Calculated properties

α-vanadium pentoxide, sulfur on the oxygen site (S(O)), at (0.25, 0.1, 0.49) on a 4e lattice site by HSE (remark: further charges may be stable) -> ε(0/+4) − Ev 2.38 eV, Ec − ε(0/+4) 0.99 eV
rubidium hexachloroplatinate (Rb2PtCl6) (Fm-3m), native platinum interstitial (Pt(i)) by HSE -> ε(+1/+2) − Ev 1.70 eV, Ec − ε(+1/+2) 1.45 eV, ε(0/+1) − Ev 2.37 eV, Ec − ε(0/+1) 0.79 eV, ε(-1/0) − Ev 2.62 eV, Ec − ε(-1/0) 0.53 eV